Task: estimate the r²SCAN+rVV10 result for the reaction [C6H17N2Si]* + Hf(MeCp)2Me(OMe) → Me* + [C6H17N2Si]Hf(MeCp)2(OMe)* (Hf(MeCp)2Me(OMe) = methoxo(methyl)bis(methylcyclopentadienyl)hafnium) at a full inhibitor layer of bis(dimethylamino)dimethylsilane (bound by SiMe2(NMe2)2 → SiC6H17N2* + ½ H2; 1.9 per nm²) on clean Ru(0001) surface (surface cell area 1.57 nm²) (remark: an unconfirmed saddle).
Answer: Hf–N distance of the forming or breaking bond in the activated complex 2.70 angstrom, Hf–C distance of the forming or breaking bond in the activated complex 2.71 angstrom and C–Ru distance of the forming or breaking bond in the activated complex 2.41 angstrom

Q: What does r²SCAN+rVV10 give for the reaction Hf(NEtMe)4 → Hf(NEtMe)3* + NEtMe* (Hf(NEtMe)4 = tetrakis(ethylmethylamido)hafnium) at a full inhibitor layer of 3-hexyne (bound by hexyne → C6H9* + ½ H2; 2.7 per nm²) on bare Cu(111) (1.48 nm² cell) (remark: an unconfirmed saddle)?
A: The Hf–N distance of the forming or breaking bond in the activated complex is 3.34 angstrom and the N–Cu distance of the forming or breaking bond in the activated complex is 2.06 angstrom.

Task: estimate the r²SCAN+rVV10 result for the reaction Hf(NMe2)4 → Hf(NMe2)3* + NMe2* (Hf(NMe2)4 = tetrakis(dimethylamido)hafnium) at a full inhibitor layer of acetylacetone (enol) (bound by Hacac → C5H7O2* + ½ H2; 2.7 per nm²) on clean W(110) surface (surface cell area 1.48 nm²) (remark: an unconfirmed saddle; the inhibitors move aside, over an unknown barrier).
Answer: Hf–N distance of the forming or breaking bond in the activated complex 2.99 angstrom and N–W distance of the forming or breaking bond in the activated complex 2.19 angstrom

Task: estimate the r²SCAN+rVV10 result for the reaction [C4H4N]* + HfCp(NMe2)3 → NMe2* + [C4H4N]Hf(C5H5)(NMe2)2 (HfCp(NMe2)3 = (cyclopentadienyl)tris(dimethylamido)hafnium) at a full inhibitor layer of pyrrole (bound by pyrrole + OH* → C4H4N* + H2O; 3.3 per nm²) on a-HfO2 with an OH site density of 6.7 sites/nm² (surface cell area 1.19 nm²) (remark: an unconfirmed saddle; one patch of a glass that a learned potential made).
Answer: transition-state Hf···N separation, minimum of 4 reacting pairs 2.17 angstrom and d(Hf–N)_TS, longest of 4 reacting pairs 4.50 angstrom